Calculated properties

Compound  System  Method  Remark  log10 of the defect diffusion coefficient in cm²/s at 100 °C, with the Fermi level at the CBM and trapping at charge -1  log10 of the defect diffusion coefficient in cm²/s at 200 °C, with the Fermi level at the CBM and trapping at charge -1  log10 of the defect diffusion coefficient in cm²/s at 300 °C, with the Fermi level at the CBM and trapping at charge -1  log10 of the defect diffusion coefficient in cm²/s at 400 °C, with the Fermi level at the CBM and trapping at charge -1
interstitial H in amorphous InGaZnO4 (cooled at 3 K/ps)  mean over samples  HSE06 (relaxed in HSE06) + transition-state theory with r²SCAN prefactors  a learned potential made the glass; the activation energy is too high, to judge by measurements  -17.9  -14.4  -12.1  -10.5